DFT results

PBEsol gives Bi2FeAlO6 [C2/m] a D_calc of 7.59 g/cm^3.